alpha-N [Pa-3] by r2SCAN+D3(BJ) (remark: doubtful: the result may have an error that comes from the set-up or the analysis) → frequency of the lowest Γ-point optical mode (negative values denote imaginary frequencies) -27.29 1/cm
monoclinic GaAl2As2Bi [No. 8] by DFT-PBEsol → B0 59 GPa
trigonal P2Se3 [No. 164] by rev-vdW-DF2 (remark: without LO-TO splitting) → highest phonon wavenumber at q = 0 (without LO–TO splitting) 357 1/cm
monoclinic ordered Sc0.25In0.5Al0.25N [No. 12] by PET-OMat-S (machine-learned potential) → cell volume per atom 11.5 Å^3/atom
TiNi3Al2 [P4/mmm] by DFT-PBEsol → DOS within ~0.2 eV of EF 0.822 states/eV per atom
tetragonal MgSc2Pd3 [No. 123], +3.6% uniaxial strain along [110] by DFT-PBEsol (remark: doubtful) → DOS within ~0.2 eV of EF 0.511 states/eV per atom
Bi2In2S3O3 [P1] by DFT-r2SCAN → mean high-frequency relative permittivity 7.294, mean long-wavelength refractive index 2.701
B1 ScN by MN12-SX → calculated direct band gap 2.297 eV; vs observed: smallest direct gap = 2.1 eV (rock-salt)